Compound  Method  Remark  Φ_Bn [eV]  Φ_Bp [eV]
c-BN(001) with a PtGa₂ overlayer  r²SCAN with HSE06 band edges  this method failed its lab check  3.81  1.97